Calculated properties

Crystal, System, Theory, Remark, Result
W_3 on Si(100)-(2×1) fully terminated by Cl at one Cl per dimer atom, "lowest form found, including any reaction with the surface", DFT (PBEsol), "the same calculation in r2SCAN+rVV10 missed its lab check; it reacts with the surface, and a lower structure may well be missing", "per-atom energy with the bulk metal as zero 1.94 eV; per-atom atomisation energy of the adsorbed cluster into gas-phase atoms, leaving the clean slab 7.20 eV"
6-atom Fe cluster on the bare GaN(10-10) surface, "lowest form found, unreacted with the surface", r2SCAN+rVV10, "this method missed its lab check; a larger cell may hold a lower, longer shape; the flat form isn't level", "per-atom energy with the bulk metal as zero 1.31 eV; per-atom atomisation energy of the adsorbed cluster into gas-phase atoms, leaving the clean slab 3.58 eV; fragmentation energy, N → 3 + 3 atoms, both fragments adsorbed 1.61 eV"
a 3-atom Mo cluster on bare monoclinic ZrO2(-111), "lowest form found, unreacted with the surface", DFT (PBEsol), the same calculation in r2SCAN+rVV10 missed its lab check; a much lower form may have been missed; the flat form isn't level, "per-atom energy with the bulk metal as zero 2.88 eV; per-atom atomisation energy of the adsorbed cluster into gas-phase atoms, leaving the clean slab 4.24 eV"